Computed values

Calculations on the recoil ejection of S from the surface of 1L-MoS<sub>2</sub> (kick 50° from the outward normal at a random open azimuth to the S atom, which has 3 S-Mo bonds to the surface and is outermost, 1.40 nm² cell at 0 K) with r2SCAN meta-GGA yield a mean length of its S-Mo bonds to the surface (before the kick) of 2.40 Å, a pre-kick Bader charge of the kicked S of -0.57 e and a mean Bader charge on the bonded Mo neighbors before the kick of 1.13 e.